First-principles data

| compound | case | theory | remark | thermodynamic energy threshold E$_{thr}$ at 0 K [eV] |
|---|---|---|---|---|
| gas-phase ion-pair formation e⁻ + ZrCl2(NEtMe) → ZrCl(NEtMe)⁺ (rearranged) + Cl⁻ + e⁻ | - | r²SCAN-D4//ωB97X-D3(BJ) | not checked against measurements | 7.66 |
| the gas-phase ion-pair formation e⁻ + SiI(NMe2)2 → SiI(NMe2)⁺ + NMe2⁻ + e⁻ | - | ωB97M-V//ωB97X-D3(BJ) | not checked against measurements | 9.73 |
| gas-phase dissociative ionization e⁻ + BaMe2 → BaMe⁺ + CH3 + 2 e⁻ | - | ωB97M-V//ωB97X-D3(BJ) | not checked against measurements | 6.69 |
| the gas-phase dissociative electron attachment e⁻ + AlCl(NMe2) → AlCl + NMe2⁻ | - | CCSD(T)//ωB97X-D3(BJ) | not checked against measurements | 1.42 |
| gas-phase dissociative electron attachment e⁻ + GaCl3(SMe2) → GaCl2(SMe2) + Cl⁻ | - | PBE0-D3(BJ)//ωB97X-D3(BJ) | not checked against measurements | 0.82 |
| dissociation of an isolated SnFCl molecule into SnCl and F⁻ upon capture of a free electron | - | PBE0-D3(BJ)//ωB97X-D3(BJ) | not checked against measurements | 1.74 |
| electron-attachment-induced fragmentation of vapor-phase AsH$_{2}$(SH) into AsH(SH)⁻ and neutral H | - | PBE0-D3(BJ)//ωB97X-D3(BJ) | not checked against measurements | 1.48 |
| gas-phase dissociative electron attachment e⁻ + Rh(thd)(CO)2 → Rh(CO)2 + thd⁻ | thd: 2,2,6,6-tetramethyl-3,5-heptanedionato | ωB97M-V//ωB97X-D3(BJ) | not checked against measurements | 1.40 |